DFT results

According to r2SCAN+rVV10, SiMeCl3 adsorbed on Ru(0001), with a quarter layer of O in hcp hollows (2×2) (coverage 0.99 per nm², reacted: split into SiCH3Cl (on O and Ru) and 2 × Cl (on Ru), 2 Si-Cl bonds opened) (remark: not checked against measurements; other products may be lower) has an energy change on reactive adsorption of the gas-phase molecule (negative if exothermic) of -2.80 eV.
At the HISS level, a vacancy on the Si sublattice adjacent to B substituting for Ge in zincblende SiGe (alloy with ordered site occupancy, spin-only moment 2 μ_B at charge state -1, 1 μ_B at charge state -2) (remark: the spin is unsure; the pair isn't bound at some charges; such values missed their lab check) shows a spectral width of the emission at T = 0 K (h⁺ capture, initial q = -2) of 0.13 eV.
According to rev-vdW-DF2, SiF2* -> SiF* + F* on δ-Ni2Si(100) with Ni termination, in the b < a < c setting has a F–Si distance in the transition state, breaking bond of 2.15 Å, a magnitude of the TS imaginary frequency with the slab atoms held fixed of 179 1/cm, a Q_ads^TS (Bader, net) of -0.25 e and a ZPE correction to E_a,fwd of -0.03 eV.
At the CCSD(T)//ωB97X-D3(BJ) level, the gas-phase dissociative electron attachment e⁻ + InH2I → InH2 + I⁻ (remark: not checked against measurements) shows a thermochemical reaction threshold ΔE(0 K) of 0.09 eV.
According to LAK on r2SCAN geometries, an In atom (bonded to 5 O; to 6 O without the defect; 2.56 Å from the defect) at an O vacancy (charge +2; the missing O was bonded to 4 In; nearest metals In at 2.3 Å, In at 2.4 Å, In at 2.5 Å, In at 2.6 Å and In at 3.6 Å) in amorphous 3:1:1 indium-gallium-zinc oxide (remark: such values missed their lab check, which had only other elements; a learned potential made the glass) has a ¹¹⁵In C_Q of -217 MHz.
At the DFT (PBEsol) level, B on Ge's site in diamond-cubic Ge (space group Fd-3m) (charge -1) (remark: from a small supercell, whose images affect the defect strongly; the host's gap nearly or wholly closes in this functional) shows a k_stretch(B–Ge) for the 4 nearest Ge atoms of 5.6 eV/Å².
According to transition-state theory on r2SCAN+rVV10, (cyclopentadienyl)tris(dimethylamido)hafnium adsorbed on a full inhibitor layer of 2,2,6,6-tetramethyl-3,5-heptanedione (enol) (bound by Hthd + OH* → C11H19O2* + H2O; 1.7 per nm²) on amorphous HfO2 surface bearing 6.7 OH groups per nm² (1.19 nm² supercell, gas pressure 10 Pa) (remark: not checked against measurements; one patch of a glass that a learned potential made; with estimated vibrations) has a log10(equilibrium coverage) of the molecularly adsorbed species at 250 °C, as a fraction of sites and with reactions neglected of -8.7.
According to r2SCAN-D4//ωB97X-D3(BJ), gaseous SiF3(NEt2) (name: (diethylamino)trifluorosilane) (remark: not checked against measurements; the ion is at best metastable; a dipole-bound anion wouldn't show in this basis) has an electron affinity (adiabatic) of -0.61 eV.
According to optB88-vdW//rev-vdW-DF2, C1 Sc2 (space group P-3m1) (remark: not checked against measurements) has a harmonic formation enthalpy at 298 K of -0.534 eV per atom.
At the hybrid DFT (HSE06) level, C substituting for Sc in Al7 N8 Sc1 (space group Cm) (alloy with ordered site occupancies) (remark: the host's gap may be too narrow; this method missed its lab check) shows a transition level (+/−) above E_v of 4.22 eV and a transition level (+/−) below E_c of 1.16 eV.
At the HSE06 on r2SCAN+rVV10 geometries level, antipolar orthorhombic (Pbca) Hf0.5Zr0.5O2 with Al on 6.25% of the cation sites, compensating vacancies on 1.56% of the O sites and uncompensated vacancies on 1.56% of the O sites (stress-free, one quasi-random Hf15Zr15Al2O62 cell) (remark: not checked against measurements) shows an E_HOMO − E_HOMO(polar Pca2_1 phase), anion-aligned of 0.05 eV and a ΔE_C relative to the polar Pca21 phase (aligned at the anions) of 0.23 eV.
According to HSE06 ΔSCF on r2SCAN geometries, an O atom (neighbours Ga at 1.87 Å (which has 4 O), Zn at 2.02 Å (4 O), In at 2.24 Å (6 O), In at 2.50 Å (5 O); 3.08 Å from the defect) at interstitial H (charge -1; as H on metal; nearest metals Zn at 1.8 Å, In at 1.9 Å, Ga at 2.6 Å, Zn at 2.7 Å and Ga at 3.4 Å) in low-density non-crystalline InGaZnO4 (mass density 5.53 g/cm³) (remark: not checked against measurements; a learned potential made the glass; usually not the lowest form at this charge; without the cell's charged background, about 0.2 eV higher per unit of positive charge) has an oxygen 1s core-level binding energy minus its mean value in the film without defects of 0.00 eV.
According to LAK on r2SCAN geometries, an O atom (bonded to 3 In and 1 Zn; 2.90 Å from the defect) at interstitial H (charge -1; as a hydroxyl; nearest metals Zn at 2.4 Å, Zn at 2.4 Å, Zn at 2.6 Å, In at 2.6 Å and In at 2.7 Å) in amorphous 3:1:2 indium-gallium-zinc oxide (remark: such values missed their lab check; a learned potential made the glass; it may ionize in a larger cell; metals trap two of the electrons, and in HSE06 such forms are almost never as stable as charge +1) has a ¹⁷O NMR quadrupolar coupling parameter C_Q of -0.73 MHz.
According to DFT (r2SCAN), a freestanding 1.12 nm thick membrane with (111) surface orientation, made of Al1 Ir1 (space group Pm-3m) (13 atomic layers thick, Al-terminated top and bottom, current in the [10-1] direction at 300 K) (remark: not checked against measurements) has a ballistic electrical conductance per unit width with a rigid -0.2 eV shift of the Fermi level of 9.80 G₀/nm, a ballistic electrical conductance per unit width with a rigid -0.1 eV shift of the Fermi level of 9.06 G₀/nm, a ballistic electrical conductance per unit width with a rigid +0.1 eV shift of the Fermi level of 6.94 G₀/nm and a ballistic electrical conductance per unit width with a rigid +0.2 eV shift of the Fermi level of 7.22 G₀/nm.
At the r2SCAN+rVV10 level, the etch step *ReO + *O → ReO2(g) (the Re is an adatom, and takes O from the terrace) on Re(0001) with 8.6 O/nm² on the terrace (in-plane supercell area: 1.05 nm2) (remark: not checked against measurements; a structure isn't fully relaxed) shows a ΔE_rxn (to adsorbed products) of 0.44 eV.
At the r2SCAN+rVV10 level, SiH2I2 on hydroxylated anatase TiO2(001) with 4.7 terminal OH per nm² (coverage 0.78 per nm², reacted: split into SiH2I (on O) and I (on Ti), 1 I-Si bond opened) (remark: not checked against measurements; the real surface's reconstruction is left out; other products may be lower) shows an energy change on reactive adsorption of the gas-phase molecule (negative if exothermic) of -1.28 eV.